RPBE-D3//r2SCAN+rVV10 run on SiH(NMe2)3 adsorbed on α-quartz SiO2(0001) with 9.7 geminal silanols per nm², coverage 0.70 per nm², intact (remark: the same calculation in r2SCAN+rVV10 missed its lab check) finished: adsorption energy (negative if bound) = -0.69 eV